compound, system, theory, remark, forward activation energy [eV], reverse reaction barrier relative to the adsorbed product state [eV]
α-cristobalite SiO2(101) with 4.9 Q3 silanols (single Si-OH) per nm², "reaction O-SiMe2(NMe2)* → O-SiHMe2* + MeN=CH2 (β-hydride elimination; following O-H* + SiMe2(NMe2)2 → O-SiMe2(NMe2)* + HNMe2; the grafted Si is bonded to one O of the surface), 1.63 nm² cell", ωB97M-V//r2SCAN+rVV10 with a CCSD(T) cluster correction, not checked against measurements, 3.75, 1.73